Relaxed structures from a DFT study of these cases:
- a regular Sn-Al bond with added 2 H near the interface of amorphous Al2O3 on SnO(001)
- a regular Sn-Al bond near the interface of amorphous Al2O3 on SnO(001)

They can include metastable forms and reference structures, such as a clean host or a free molecule. Learned potentials proposed many of the starting structures, and made any amorphous part.

A periodic cell (Al50H2O123Sn48, charge +2), relaxed in r2SCAN+rVV10:
223
Lattice="10.7281 0 0 0 10.7281 0 0 0 28.4067" pbc="T T T"
Sn 9.966 4.722 1.637
Sn 7.159 7.362 1.643
Sn 7.103 1.945 1.67
Sn 1.771 2.014 1.708
Sn 4.542 4.602 1.663
Sn 9.714 10.106 1.655
Sn 1.837 7.425 1.853
Sn 4.309 9.976 1.887
O 8.564 3.355 2.694
O 0.322 0.73 2.833
O 5.924 5.934 2.812
O 3.239 6.006 2.811
O 8.608 6.041 2.785
O 0.359 8.792 2.818
O 5.675 0.567 2.862
O 5.877 3.248 2.925
O 3.199 3.322 2.904
O 0.506 3.413 2.929
O 0.574 6.105 2.919
O 5.728 8.61 2.852
O 8.417 8.728 2.869
O 2.983 0.65 2.983
O 8.343 0.695 2.955
O 3.04 8.664 3.166
Sn 7.266 4.643 3.926
Sn 4.458 1.975 4.048
Sn 9.786 2.057 3.973
Sn 1.877 4.681 4.022
Sn 4.537 7.246 4.044
Sn 9.817 7.4 3.972
Sn 7.075 10.014 4.016
Sn 1.613 10.098 4.077
Sn 1.794 1.932 6.485
Sn 7.149 1.888 6.479
Sn 4.574 4.565 6.485
Sn 9.94 4.618 6.462
Sn 1.831 7.297 6.484
Sn 7.191 7.262 6.479
Sn 4.402 9.928 6.495
Sn 9.759 9.975 6.481
O 5.737 0.522 7.627
O 0.377 0.601 7.616
O 3.211 3.244 7.64
O 8.577 3.252 7.571
O 3.241 5.925 7.61
O 8.605 5.933 7.634
O 0.401 8.649 7.605
O 5.77 8.574 7.618
O 3.053 0.563 7.679
O 8.415 0.576 7.718
O 5.895 3.208 7.716
O 0.521 3.286 7.695
O 5.929 5.892 7.682
O 0.566 5.971 7.681
O 3.093 8.604 7.75
O 8.457 8.611 7.7
Sn 4.477 1.878 8.779
Sn 9.836 1.926 8.75
Sn 1.895 4.606 8.767
Sn 7.27 4.565 8.755
Sn 4.515 7.239 8.777
Sn 9.877 7.282 8.767
Sn 7.083 9.928 8.782
Sn 1.716 9.964 8.769
Sn 9.921 4.446 11.132
Sn 1.845 1.769 11.181
Sn 4.708 4.5 11.214
Sn 1.924 7.282 11.237
Sn 9.762 9.899 11.212
Sn 7.129 1.774 11.262
Sn 7.132 7.209 11.259
Sn 4.415 9.862 11.348
O 0.361 0.524 12.296
O 8.623 3.127 12.29
O 3.285 3.163 12.307
O 3.305 5.834 12.341
O 8.679 5.816 12.343
O 0.597 3.207 12.376
O 0.651 5.903 12.432
O 0.383 8.555 12.353
O 8.417 0.447 12.505
O 3.05 0.502 12.51
O 5.745 0.458 12.485
O 5.945 3.145 12.501
O 5.995 5.819 12.482
O 5.778 8.513 12.469
O 8.455 8.482 12.529
O 3.088 8.522 12.617
Sn 1.998 4.484 13.266
Sn 9.894 7.17 13.303
Sn 9.845 1.787 13.467
Sn 4.492 1.839 13.638
Sn 7.314 4.464 13.574
Sn 1.722 9.925 13.647
Sn 4.535 7.154 13.674
Sn 7.089 9.856 13.653
H 10.405 3.186 15.327
O 10.575 4.072 15.731
Al 1.648 4.527 15.901
Al 10.313 6.921 15.913
O 1.274 6.262 16.072
O 3.147 8.7 16.418
O 0.169 8.414 16.672
O 9.123 6.046 16.927
Al 1.895 7.715 16.986
O 2.291 3.652 17.212
Al 9.6 4.359 17.22
O 8.83 0.102 17.331
O 3.426 0.831 17.27
O 0.508 1.598 17.347
Al 3.815 9.904 17.48
O 8.597 3 17.594
Al 2.187 1.943 17.724
O 5.745 4.046 17.711
Al 9.868 9.409 17.695
Al 9.644 1.548 17.941
O 8.342 8.542 17.881
O 5.607 9.454 17.972
H 1.071 4.126 18.06
Al 7.277 10.255 18.177
Al 6.918 2.992 18.401
O 0.2 4.566 18.367
Al 8.374 6.879 18.379
O 4.319 6.747 18.5
O 6.672 1.254 18.723
O 1.658 7.147 18.664
O 6.748 6.663 18.831
Al 5.519 7.94 18.948
O 2.882 9.572 19.001
Al 5.748 5.164 19.051
O 10.663 9.467 19.279
Al 0.493 5.974 19.503
O 9.518 1.262 19.65
O 2.293 1.893 19.602
O 9.444 6.249 19.608
Al 3.259 6.185 19.745
O 7.098 4.115 19.811
Al 1.545 8.621 19.946
O 7.647 10.094 19.951
Al 2.936 0.257 20.086
O 1.931 5.028 20.185
Al 6.425 0.788 20.491
O 4.595 5.192 20.465
Al 9.483 10.099 20.514
O 4.55 0.579 20.714
O 5.66 8.399 20.695
Al 2.119 3.294 20.765
O 0.543 7.308 20.834
O 2.99 7.437 21.015
Al 9.964 2.043 21.115
O 1.871 9.982 21.18
O 6.246 2.318 21.42
Al 9.36 6.704 21.412
O 8.906 8.487 21.352
O 0.594 3.049 21.54
Al 7.241 3.91 21.595
Al 7.187 9.007 21.557
O 3.564 3.177 21.78
O 10.056 0.418 21.867
O 8.847 3.186 21.855
O 7.824 5.832 21.914
Al 4.456 7.942 21.942
Al 4.643 1.824 22.013
O 6.88 10.701 22.11
Al 1.452 6.45 22.153
Al 4.324 4.85 22.259
O 10.554 5.59 22.345
O 4.946 6.502 22.766
Al 2.083 9.468 22.845
O 2.606 5.298 22.913
Al 10.095 3.919 22.973
O 6.001 4.334 23.024
O 3.847 9.228 23
O 6.84 8.249 23.115
Al 6.689 6.348 23.183
O 1.473 7.845 23.296
Al 7.375 0.619 23.648
Al 10.493 0.591 23.592
O 4.382 1.095 23.585
O 10.514 2.323 23.922
O 1.357 10.636 23.889
O 7.273 2.282 24.142
O 8.935 10.69 24.153
O 9.093 4.415 24.372
Al 4.654 9.98 24.405
O 3.983 3.683 24.644
Al 5.846 3.361 24.707
Al 2.639 4.834 24.658
O 6.399 10.406 24.847
O 7.128 6.636 24.876
Al 6.911 8.447 24.937
Al 1.429 7.447 25.013
Al 3.717 1.838 25.128
O 1.047 4.319 25.204
O 5.117 8.41 25.293
O 2.875 6.438 25.447
Al 8.36 2.988 25.469
O 10.643 6.731 25.505
Al 0.476 2.564 25.594
O 2.081 1.857 25.738
Al 10.057 5.039 25.74
O 3.583 10.628 25.667
Al 1.668 0.021 25.864
O 5.277 2.05 25.917
O 6.96 4.034 25.93
O 1.405 8.929 25.855
Al 9.075 10.606 25.946
O 10.671 0.612 25.977
O 8.448 8.87 26.056
Al 4.302 7.213 26.341
O 8.006 1.203 26.439
Al 7.043 5.717 26.386
Al 6.302 0.757 26.461
O 9.837 3.328 26.473
Al 9.564 7.561 26.718
O 8.747 5.978 26.898
O 5.527 6.227 27.032
Al 3.868 10.005 27.436
O 3.402 8.252 27.462
O 5.517 10.505 27.613
Al 1.58 8.699 27.651
O 2.11 10.422 27.73
O 10.652 8.166 27.929

A periodic cell (Al50H2O123Sn48, charge +2), relaxed in r2SCAN+rVV10:
223
Lattice="10.7281 0 0 0 10.7281 0 0 0 28.4067" pbc="T T T"
Sn 10.03 4.758 1.646
Sn 7.202 7.397 1.647
Sn 1.831 2.04 1.723
Sn 7.169 1.984 1.671
Sn 4.601 4.632 1.667
Sn 9.758 10.141 1.671
Sn 1.86 7.455 1.857
Sn 4.336 10.006 1.872
O 8.636 3.392 2.698
O 5.723 0.6 2.825
O 0.377 0.76 2.842
O 3.283 6.038 2.794
O 5.973 5.969 2.821
O 8.657 6.08 2.774
O 5.753 8.648 2.84
O 0.388 8.821 2.837
O 3.272 3.349 2.908
O 5.953 3.28 2.928
O 0.579 3.442 2.932
O 0.617 6.131 2.94
O 8.442 8.76 2.876
O 3.038 0.675 2.998
O 8.396 0.733 2.963
O 3.068 8.69 3.156
Sn 7.327 4.682 3.932
Sn 4.526 2.001 4.049
Sn 9.847 2.092 3.985
Sn 1.941 4.712 4.03
Sn 4.576 7.281 4.04
Sn 9.853 7.431 3.987
Sn 7.107 10.053 4.012
Sn 1.661 10.124 4.092
Sn 1.861 1.956 6.521
Sn 7.228 1.95 6.513
Sn 4.655 4.606 6.511
Sn 10.019 4.652 6.504
Sn 1.909 7.321 6.513
Sn 7.27 7.321 6.506
Sn 4.473 9.968 6.517
Sn 9.831 10.018 6.518
O 5.807 0.581 7.635
O 8.655 3.309 7.625
O 3.324 5.952 7.639
O 5.848 8.636 7.645
O 0.476 8.675 7.625
O 0.449 0.625 7.658
O 3.126 0.591 7.712
O 8.485 0.631 7.742
O 0.601 3.31 7.733
O 3.289 3.268 7.654
O 0.649 5.993 7.718
O 6.009 5.95 7.691
O 8.687 5.993 7.651
O 8.531 8.666 7.744
O 5.972 3.266 7.756
O 3.17 8.628 7.767
Sn 4.551 1.916 8.8
Sn 9.912 1.963 8.805
Sn 1.979 4.629 8.8
Sn 7.347 4.631 8.795
Sn 4.598 7.282 8.803
Sn 9.96 7.323 8.795
Sn 1.793 9.987 8.806
Sn 7.156 9.992 8.811
Sn 4.725 4.457 11.234
Sn 1.885 1.807 11.29
Sn 7.269 1.887 11.331
Sn 10.079 4.489 11.258
Sn 1.952 7.258 11.256
Sn 7.377 7.278 11.269
Sn 4.511 9.999 11.345
Sn 9.877 9.98 11.304
O 3.355 3.148 12.329
O 0.453 0.536 12.449
O 8.704 3.225 12.437
O 3.438 5.845 12.399
O 0.751 5.88 12.447
O 8.774 5.907 12.377
O 0.533 8.569 12.373
O 8.502 0.536 12.535
O 5.837 0.569 12.487
O 0.658 3.191 12.511
O 6.105 5.961 12.481
O 5.895 8.625 12.489
O 3.143 0.493 12.563
O 6.017 3.261 12.566
O 3.22 8.5 12.635
O 8.596 8.568 12.604
Sn 4.663 7.204 13.32
Sn 10.045 7.211 13.415
Sn 2.059 4.472 13.551
Sn 7.419 4.563 13.626
Sn 4.567 1.895 13.656
Sn 9.962 1.889 13.662
Sn 1.801 9.925 13.727
Sn 7.22 9.967 13.688
H 4.781 7.042 15.008
O 10.677 4.714 15.567
Al 10.624 6.71 15.972
O 1.745 6.327 16.217
O 3.338 8.811 16.363
Al 1.464 4.603 16.609
O 0.033 8.32 16.626
O 8.994 6.133 16.85
Al 9.571 4.466 16.915
O 8.596 3.049 17.212
O 2.718 3.605 17.206
Al 2.623 7.496 17.212
O 0.606 1.727 17.283
O 8.908 0.097 17.403
H 5.125 3.463 17.376
Al 3.908 9.917 17.546
Al 9.703 1.653 17.719
Al 9.846 9.304 17.658
Al 2.22 2.062 17.843
O 3.462 0.823 17.851
O 5.882 3.776 17.889
O 0.245 4.723 18.029
O 8.251 8.557 18.028
O 5.65 9.439 18.018
Al 7.343 10.218 18.24
Al 8.298 6.837 18.305
O 4.062 6.911 18.314
Al 7.411 2.792 18.61
O 6.663 1.177 18.732
O 6.608 6.531 18.696
O 1.644 7.106 18.704
Al 5.463 7.888 18.888
O 2.914 9.389 18.98
Al 5.887 4.98 19.205
O 10.62 9.448 19.276
O 9.145 2.023 19.367
Al 0.406 5.915 19.368
O 9.342 6.189 19.582
O 2.126 1.91 19.683
Al 3.146 6.169 19.685
Al 2.929 0.261 19.85
O 7.223 4.059 19.874
Al 1.51 8.57 19.91
O 7.721 10.118 20.033
O 1.837 5 20.175
O 4.555 5.213 20.34
Al 6.345 0.752 20.491
O 5.635 8.322 20.637
Al 9.467 9.802 20.58
O 4.487 0.566 20.656
Al 2.003 3.297 20.795
O 0.451 7.263 20.794
Al 9.818 2.144 20.942
O 2.944 7.375 20.999
O 1.844 9.964 21.08
O 6.169 2.304 21.395
Al 9.305 6.586 21.392
O 8.823 8.362 21.427
O 0.467 3.051 21.543
O 9.957 0.466 21.597
Al 7.109 8.976 21.561
O 3.515 3.191 21.726
Al 7.194 3.853 21.708
O 8.762 3.119 21.942
O 7.74 5.761 21.915
Al 4.4 7.919 21.899
Al 4.544 1.793 21.967
Al 1.377 6.414 22.101
O 6.724 10.654 22.111
Al 4.239 4.833 22.237
O 10.488 5.545 22.354
O 4.881 6.466 22.702
Al 2.032 9.459 22.751
O 2.531 5.26 22.885
O 3.795 9.21 22.945
Al 10.055 3.863 22.985
O 5.904 4.31 23.022
O 6.737 8.209 23.093
Al 6.61 6.318 23.172
O 1.423 7.828 23.233
Al 10.427 0.611 23.37
O 4.296 1.079 23.544
Al 7.288 0.611 23.612
O 1.236 10.607 23.777
O 10.463 2.279 23.901
O 8.899 10.703 24.019
O 7.173 2.272 24.106
O 9.018 4.374 24.359
Al 4.587 9.949 24.364
O 3.898 3.651 24.634
Al 2.552 4.8 24.64
Al 5.752 3.332 24.711
O 6.338 10.373 24.807
O 7.057 6.606 24.855
Al 6.837 8.418 24.915
Al 1.359 7.433 24.952
Al 3.639 1.797 25.099
O 0.964 4.27 25.175
O 5.042 8.38 25.252
Al 8.28 2.962 25.448
O 2.799 6.413 25.403
O 10.581 6.698 25.452
Al 0.387 2.493 25.588
O 3.508 10.594 25.618
O 2.007 1.815 25.697
Al 9.993 5.003 25.72
O 1.333 8.91 25.807
Al 9.037 10.586 25.836
Al 1.587 10.72 25.835
O 5.2 2.006 25.893
O 6.88 4.005 25.917
O 10.609 0.588 26
O 8.405 8.853 25.966
O 7.946 1.167 26.344
Al 4.226 7.184 26.306
Al 6.244 0.718 26.421
Al 6.977 5.689 26.37
O 9.758 3.292 26.453
Al 9.51 7.537 26.667
O 8.685 5.958 26.861
O 5.454 6.204 26.995
O 3.332 8.224 27.423
Al 3.803 9.975 27.403
Al 1.514 8.672 27.615
O 5.462 10.452 27.557
O 2.052 10.392 27.693
O 10.596 8.126 27.883

A periodic cell (Al50H2O123Sn48, charge +1, net moment 1 μB), relaxed in r2SCAN+rVV10:
223
Lattice="10.7281 0 0 0 10.7281 0 0 0 28.4067" pbc="T T T"
Sn 7.027 2.035 1.685
Sn 1.688 2.112 1.728
Sn 4.439 4.692 1.685
Sn 9.866 4.808 1.664
Sn 7.076 7.438 1.665
Sn 9.648 10.195 1.678
Sn 1.744 7.52 1.877
Sn 4.241 10.067 1.906
O 8.467 3.434 2.708
O 0.255 0.823 2.84
O 5.821 6.018 2.819
O 3.132 6.105 2.812
O 8.507 6.123 2.803
O 5.647 8.695 2.848
O 0.287 8.879 2.835
O 5.611 0.653 2.851
O 8.283 0.771 2.935
O 5.783 3.332 2.909
O 3.104 3.411 2.915
O 0.414 3.504 2.925
O 0.47 6.196 2.907
O 8.338 8.809 2.858
O 2.921 0.734 2.959
O 2.971 8.767 3.137
Sn 9.704 2.144 4
Sn 7.162 4.728 3.957
Sn 1.774 4.774 4.05
Sn 9.723 7.489 4.002
Sn 7.006 10.101 4.032
Sn 4.378 2.064 4.067
Sn 4.447 7.338 4.065
Sn 1.545 10.196 4.101
Sn 1.749 1.999 6.492
Sn 7.108 1.965 6.484
Sn 4.507 4.614 6.49
Sn 9.87 4.701 6.477
Sn 7.113 7.33 6.482
Sn 1.747 7.359 6.487
Sn 4.351 9.982 6.49
Sn 9.71 10.064 6.487
O 5.702 0.583 7.591
O 0.34 0.683 7.612
O 3.159 3.29 7.642
O 8.522 3.339 7.576
O 3.151 5.975 7.579
O 8.517 6.023 7.622
O 5.701 8.631 7.626
O 0.332 8.729 7.601
O 3.016 0.611 7.656
O 8.381 0.662 7.71
O 5.841 3.267 7.703
O 0.471 3.365 7.669
O 5.84 5.95 7.656
O 0.475 6.048 7.687
O 3.024 8.655 7.715
O 8.385 8.703 7.659
Sn 4.432 1.924 8.79
Sn 9.791 2.009 8.774
Sn 7.194 4.641 8.775
Sn 1.825 4.669 8.78
Sn 4.428 7.293 8.776
Sn 9.79 7.376 8.778
Sn 1.667 10.031 8.781
Sn 7.029 10.008 8.786
Sn 4.636 4.444 11.14
Sn 9.97 4.493 11.12
Sn 1.878 7.216 11.141
Sn 7.11 7.221 11.139
Sn 1.868 1.803 11.18
Sn 7.208 1.817 11.228
Sn 4.428 9.855 11.249
Sn 9.8 10.014 11.169
O 3.242 5.797 12.204
O 8.597 5.896 12.236
O 0.423 0.57 12.344
O 3.302 3.117 12.333
O 8.652 3.216 12.324
O 0.365 8.615 12.295
O 5.798 0.451 12.386
O 0.61 3.234 12.368
O 5.925 5.82 12.368
O 0.578 5.929 12.406
O 5.752 8.5 12.428
O 8.425 8.565 12.384
O 3.109 0.455 12.453
O 8.472 0.528 12.501
O 5.966 3.138 12.465
O 3.066 8.474 12.488
Sn 9.84 7.243 13.198
Sn 1.983 4.481 13.398
Sn 9.911 1.897 13.533
Sn 7.296 4.524 13.486
Sn 4.492 7.109 13.485
Sn 4.533 1.8 13.559
Sn 1.737 9.891 13.571
Sn 7.114 9.879 13.564
H 3.061 6.208 15.472
O 0.008 5.031 15.624
Al 10.055 6.751 15.768
O 2.465 6.223 16.252
O 3.496 8.853 16.4
Al 1.578 4.672 16.547
O 10.703 8.089 16.644
O 8.785 6.012 16.883
Al 9.662 4.476 16.956
O 8.739 3.022 17.235
O 2.734 3.564 17.154
O 0.707 1.607 17.317
H 5.325 3.507 17.314
Al 2.883 7.567 17.34
O 9.011 0.037 17.426
Al 4.063 9.961 17.566
Al 9.806 1.599 17.73
Al 9.929 9.224 17.667
Al 2.295 2.047 17.849
O 3.577 0.837 17.939
O 6.022 3.781 17.923
O 0.367 4.749 18.001
O 8.33 8.514 18.087
O 5.77 9.452 18.089
Al 7.457 10.209 18.278
Al 8.348 6.799 18.389
O 4.221 6.936 18.433
Al 7.543 2.781 18.636
O 1.768 7.086 18.677
O 6.781 1.172 18.766
O 6.696 6.529 18.857
Al 5.595 7.917 18.986
O 3.022 9.366 18.975
Al 5.99 4.953 19.267
O 0 9.401 19.269
O 9.258 1.994 19.384
Al 0.526 5.914 19.356
O 9.457 6.147 19.596
O 2.204 1.907 19.703
Al 3.269 6.141 19.739
Al 3.031 0.262 19.843
O 7.333 4.029 19.915
Al 1.626 8.55 19.92
O 7.837 10.109 20.069
O 1.94 4.985 20.178
O 4.649 5.161 20.391
Al 6.44 0.746 20.522
Al 9.584 9.777 20.59
O 4.58 0.551 20.681
O 5.734 8.357 20.713
Al 2.095 3.285 20.817
O 0.569 7.24 20.784
Al 9.922 2.118 20.966
O 3.049 7.366 21.026
O 1.949 9.946 21.081
O 6.245 2.294 21.427
Al 9.398 6.553 21.409
O 8.932 8.335 21.438
O 10.068 0.438 21.615
O 0.557 3.049 21.561
Al 7.226 8.978 21.61
O 3.594 3.169 21.766
Al 7.287 3.822 21.752
O 7.835 5.74 21.94
Al 4.624 1.771 21.999
O 8.858 3.087 21.964
Al 4.494 7.916 21.951
Al 1.467 6.406 22.123
O 6.826 10.654 22.14
Al 4.332 4.808 22.285
O 10.582 5.534 22.371
O 4.978 6.452 22.727
Al 2.118 9.453 22.764
O 2.62 5.253 22.905
Al 10.149 3.846 23.007
O 3.876 9.203 22.984
O 5.997 4.298 23.056
O 6.85 8.194 23.127
Al 6.707 6.302 23.201
O 1.501 7.822 23.245
Al 10.512 0.592 23.404
O 4.377 1.064 23.576
Al 7.367 0.598 23.654
O 1.327 10.598 23.786
O 10.553 2.265 23.914
O 8.979 10.688 24.042
O 7.253 2.264 24.124
O 9.096 4.358 24.367
Al 4.657 9.935 24.419
Al 5.831 3.319 24.745
O 3.982 3.644 24.653
Al 2.632 4.792 24.666
O 6.411 10.36 24.835
O 7.133 6.59 24.884
Al 6.909 8.404 24.948
Al 1.431 7.43 24.973
Al 3.721 1.776 25.135
O 1.037 4.261 25.178
O 5.114 8.357 25.269
O 2.868 6.407 25.422
Al 8.359 2.946 25.471
O 10.649 6.69 25.452
Al 0.467 2.481 25.606
O 2.086 1.812 25.722
Al 10.063 4.995 25.733
O 3.588 10.595 25.665
O 1.419 8.902 25.826
O 5.283 1.995 25.923
O 6.964 3.989 25.942
Al 9.118 10.568 25.866
Al 1.674 10.709 25.882
O 10.689 0.58 25.999
O 8.467 8.841 25.972
Al 4.29 7.18 26.34
O 8.025 1.155 26.356
Al 7.045 5.673 26.4
Al 6.322 0.705 26.466
O 9.838 3.282 26.464
Al 9.568 7.526 26.667
O 8.759 5.943 26.863
O 5.511 6.173 26.998
O 3.399 8.217 27.455
Al 3.872 9.97 27.499
O 5.55 10.409 27.57
Al 1.571 8.663 27.659
O 2.104 10.389 27.711
O 10.631 8.155 27.862

A periodic cell (Al50H2O123Sn48, charge +2), relaxed in HSE06+D3(BJ):
223
Lattice="10.7281 0 0 0 10.7281 0 0 0 28.4067" pbc="T T T"
Sn 9.924 4.769 1.644
Sn 7.117 7.392 1.65
Sn 7.085 1.979 1.67
Sn 1.741 2.081 1.71
Sn 4.503 4.654 1.659
Sn 9.683 10.151 1.67
Sn 1.78 7.509 1.86
Sn 4.27 10.029 1.886
O 8.534 3.384 2.686
O 5.645 0.599 2.839
O 0.296 0.798 2.813
O 5.876 5.967 2.815
O 3.185 6.088 2.763
O 8.563 6.071 2.786
O 5.67 8.647 2.821
O 0.313 8.856 2.841
O 8.32 0.723 2.944
O 5.853 3.279 2.892
O 3.174 3.392 2.901
O 0.481 3.481 2.919
O 0.527 6.178 2.892
O 8.365 8.756 2.853
O 2.961 0.713 2.954
O 2.995 8.743 3.135
Sn 7.223 4.675 3.921
Sn 4.434 2.027 4.03
Sn 9.76 2.106 3.967
Sn 1.84 4.754 4.005
Sn 4.486 7.297 4.021
Sn 9.766 7.443 3.972
Sn 7.037 10.05 4.002
Sn 1.585 10.172 4.071
Sn 9.896 4.69 6.442
Sn 7.132 1.948 6.452
Sn 1.77 2.005 6.462
Sn 4.532 4.62 6.453
Sn 7.131 7.318 6.45
Sn 1.763 7.371 6.455
Sn 4.363 9.985 6.461
Sn 9.723 10.051 6.461
O 8.554 3.319 7.539
O 3.178 5.989 7.534
O 3.032 0.627 7.627
O 5.717 0.572 7.566
O 0.356 0.683 7.569
O 3.189 3.305 7.609
O 0.501 3.366 7.647
O 5.865 5.942 7.634
O 8.543 6.001 7.583
O 0.502 6.051 7.647
O 5.711 8.623 7.582
O 0.341 8.73 7.583
O 8.395 8.679 7.633
O 8.397 0.64 7.684
O 5.872 3.257 7.659
O 3.034 8.668 7.69
Sn 4.457 1.929 8.729
Sn 9.816 1.998 8.718
Sn 7.222 4.625 8.714
Sn 1.854 4.679 8.719
Sn 4.446 7.294 8.72
Sn 9.809 7.358 8.727
Sn 1.683 10.039 8.731
Sn 7.045 9.989 8.734
Sn 4.599 4.529 11.119
Sn 9.932 4.545 11.121
Sn 1.823 7.303 11.149
Sn 1.813 1.875 11.174
Sn 7.164 1.859 11.215
Sn 7.074 7.281 11.157
Sn 4.368 9.928 11.245
Sn 9.745 10.046 11.204
O 3.208 5.892 12.157
O 8.575 5.926 12.227
O 0.368 0.628 12.313
O 3.267 3.208 12.276
O 8.616 3.245 12.284
O 5.894 5.879 12.35
O 0.302 8.665 12.338
O 3.053 0.544 12.427
O 5.74 0.511 12.355
O 5.932 3.199 12.413
O 0.577 3.298 12.361
O 0.539 5.992 12.366
O 5.694 8.561 12.393
O 8.373 8.577 12.417
O 8.415 0.556 12.485
O 3.012 8.564 12.474
Sn 9.8 7.263 13.217
Sn 1.955 4.565 13.367
Sn 4.486 1.887 13.516
Sn 9.866 1.949 13.51
Sn 7.255 4.563 13.456
Sn 4.441 7.179 13.463
Sn 7.046 9.934 13.552
Sn 1.699 9.972 13.57
H 3.02 6.179 15.508
O 0.008 5.026 15.682
Al 10.035 6.739 15.801
O 2.466 6.206 16.307
O 3.491 8.84 16.438
Al 1.551 4.685 16.64
O 10.656 8.108 16.632
O 8.777 6.005 16.92
Al 9.656 4.476 17.021
O 2.689 3.525 17.139
O 8.737 3.021 17.28
O 0.679 1.578 17.352
H 5.322 3.479 17.378
Al 2.892 7.558 17.387
O 8.989 0.026 17.459
Al 4.053 9.944 17.608
Al 9.909 9.216 17.701
Al 9.786 1.584 17.775
Al 2.267 2.022 17.871
O 3.553 0.819 17.954
O 6.022 3.768 17.968
O 0.355 4.755 18.062
O 8.315 8.505 18.12
O 5.763 9.442 18.12
Al 7.447 10.199 18.326
Al 8.339 6.795 18.429
O 4.217 6.929 18.474
Al 7.542 2.768 18.691
O 1.76 7.086 18.704
O 6.776 1.16 18.809
O 6.688 6.517 18.884
Al 5.594 7.908 19.02
O 3.016 9.359 19.006
Al 5.989 4.944 19.306
O 10.716 9.387 19.294
O 9.241 1.986 19.419
Al 0.523 5.927 19.413
O 9.453 6.155 19.63
O 2.204 1.906 19.722
Al 3.269 6.143 19.784
Al 3.023 0.259 19.871
Al 1.624 8.548 19.948
O 7.328 4.024 19.955
O 7.834 10.095 20.105
O 1.941 4.988 20.206
O 4.643 5.154 20.416
Al 6.424 0.738 20.558
Al 9.581 9.761 20.621
O 4.568 0.557 20.702
O 5.732 8.349 20.738
Al 2.089 3.284 20.836
O 0.573 7.242 20.81
Al 9.913 2.105 20.995
O 3.049 7.368 21.055
O 1.944 9.943 21.1
Al 9.383 6.546 21.442
O 6.24 2.285 21.456
O 8.927 8.325 21.47
O 10.068 0.427 21.633
O 0.544 3.05 21.56
Al 7.222 8.976 21.63
O 3.585 3.167 21.785
Al 7.281 3.811 21.788
Al 4.616 1.774 22.017
O 8.851 3.077 21.985
O 7.832 5.731 21.971
Al 4.498 7.911 21.977
Al 1.465 6.401 22.144
O 6.811 10.646 22.16
Al 4.325 4.801 22.305
O 10.579 5.53 22.379
O 4.973 6.442 22.743
Al 2.118 9.44 22.777
O 2.616 5.249 22.923
Al 10.147 3.84 23.008
O 3.873 9.197 22.999
O 5.987 4.293 23.073
O 6.833 8.19 23.138
Al 6.697 6.301 23.212
O 1.504 7.813 23.26
Al 10.511 0.586 23.421
O 4.376 1.06 23.587
Al 7.356 0.604 23.663
O 1.321 10.584 23.793
O 10.563 2.262 23.907
O 8.967 10.695 24.039
O 7.247 2.266 24.137
O 9.102 4.349 24.372
Al 4.659 9.938 24.419
O 3.977 3.637 24.662
Al 2.632 4.786 24.677
Al 5.825 3.314 24.755
O 6.409 10.36 24.844
O 7.129 6.594 24.888
Al 1.441 7.418 24.981
Al 6.908 8.403 24.951
Al 3.717 1.774 25.137
O 1.042 4.255 25.193
O 5.118 8.365 25.282
O 2.876 6.398 25.433
Al 8.356 2.95 25.472
O 10.66 6.678 25.457
Al 0.466 2.478 25.595
O 2.08 1.8 25.717
Al 10.069 4.986 25.731
O 3.585 10.591 25.66
O 1.421 8.894 25.823
O 5.275 1.996 25.929
O 6.961 3.992 25.945
Al 9.105 10.568 25.852
Al 1.665 10.702 25.863
O 10.68 0.57 25.981
O 8.474 8.839 25.969
Al 4.298 7.179 26.341
O 8.017 1.147 26.364
Al 7.05 5.676 26.396
Al 6.313 0.704 26.462
O 9.838 3.273 26.461
Al 9.581 7.522 26.656
O 8.764 5.944 26.86
O 5.524 6.184 27.009
O 3.399 8.214 27.451
Al 3.864 9.965 27.463
Al 1.573 8.662 27.642
O 5.528 10.434 27.581
O 2.104 10.384 27.702
O 10.642 8.139 27.86
